{"formula": "Mg2PdZn", "sg": "P4/mmm", "case": "uniaxial strain ∥ [110]: -3%, transverse dimensions constant", "xc": "PET-OMat-S (machine-learned potential)", "lowest optical phonon at the zone centre (negative if imaginary) [cm⁻¹]": 106.3}
{"formula": "TaSiC2", "sg": "P63mc", "xc": "PET-MAD-S 1.6 (machine-learned potential)", "lowest optical phonon at the zone centre (negative if imaginary) [cm⁻¹]": 71.19}